| compound | space group | method | cell volume per atom [A^3/atom] |
|---|---|---|---|
| La6In2C | Fm-3m | r²SCAN | 30.6 |